{"compound": "monoclinic Ba2PdPb(10-1) surface", "space_group": "P21/m, #11", "method": "DFT (PBEsol)", "workfunction [eV]": 2.4}
{"compound": "cubic CaLaN(100) surface", "space_group": "F-43m, #216", "method": "r2SCAN+rVV10", "workfunction [eV]": 2.6}
{"compound": "orthorhombic Zr2VAl3(101) surface", "space_group": "Cmcm, #63", "method": "DFT (r2SCAN)", "workfunction [eV]": 3.8}
{"compound": "Ti2Si", "space_group": "Immm", "system": "(101) surface", "method": "DFT (r2SCAN)", "workfunction [eV]": 4.4}
{"compound": "LaPtGa2", "space_group": "Cmcm", "system": "(170) surface", "method": "DFT (r2SCAN)", "workfunction [eV]": 3.0}
{"compound": "TiTcSi", "space_group": "Pnma", "system": "(001) surface", "method": "DFT (r2SCAN)", "workfunction [eV]": 4.5}
{"compound": "Hf3C2Sb2", "space_group": "R-3m", "system": "(0001) surface", "method": "DFT (r2SCAN)", "workfunction [eV]": 4.7}
{"compound": "tetragonal CaPt2Ga2(001) surface", "space_group": "I4/mmm, #139", "method": "DFT (r2SCAN)", "workfunction [eV]": 2.8}
{"compound": "V5B2HS", "space_group": "I4/mcm", "system": "(001) surface", "method": "DFT (r2SCAN)", "workfunction [eV]": 4.2}
{"compound": "hexagonal Mo4GaC3(0001) surface", "space_group": "P63/mmc, #194", "method": "DFT (r2SCAN)", "workfunction [eV]": 4.8}
{"compound": "hexagonal NaHfW3Si8N16(0001) surface", "space_group": "P-6m2, #187", "method": "DFT (r2SCAN)", "workfunction [eV]": 1.8}
{"compound": "rhombohedral SrHf2ZrN4(01-18) surface", "space_group": "R-3m, #166", "method": "DFT (r2SCAN)", "workfunction [eV]": 1.9}
{"compound": "tetragonal Ta4S(001) surface", "space_group": "P4/nmm, #129", "method": "r2SCAN+rVV10", "workfunction [eV]": 4.0}
{"compound": "orthorhombic AgCO3(110) surface", "space_group": "Cmcm, #63", "method": "DFT (r2SCAN)", "workfunction [eV]": 6.6}
{"compound": "monoclinic Hf8N(11-2) surface", "space_group": "P2/m, #10", "method": "DFT (r2SCAN)", "workfunction [eV]": 3.9}
{"compound": "orthorhombic Mo3Ge2Si4(101) surface", "space_group": "Immm, #71", "method": "DFT (r2SCAN)", "workfunction [eV]": 5.0}
{"compound": "WPt3", "space_group": "I4/mmm", "system": "(001) surface", "method": "DFT (r2SCAN)", "workfunction [eV]": 4.5}
{"compound": "cubic RaPdSi(201) surface", "space_group": "P213, #198", "method": "DFT (PBEsol)", "workfunction [eV]": 3.1}
{"compound": "C15 Laves phase CeIr2(111) surface", "method": "DFT (r2SCAN)", "workfunction [eV]": 3.1}
{"compound": "orthorhombic SrRhGa4(001) surface", "space_group": "Pmma, #51", "method": "DFT (r2SCAN)", "workfunction [eV]": 2.9}
{"compound": "trigonal K2Ti3Sb2Te2(0001) surface", "space_group": "P-3m1, #164", "method": "r2SCAN+rVV10", "workfunction [eV]": 2.8}
{"compound": "Hf2OsSi2", "space_group": "P4/mbm", "system": "(211) surface", "method": "DFT (r2SCAN)", "workfunction [eV]": 4.3}
{"compound": "rhombohedral Bi5Se8(0001) surface", "space_group": "R-3m, #166", "method": "r2SCAN+rVV10", "workfunction [eV]": 5.8}
{"compound": "Ir2Sb2TeS", "space_group": "P21", "system": "(102) surface", "method": "r2SCAN+rVV10", "workfunction [eV]": 5.0}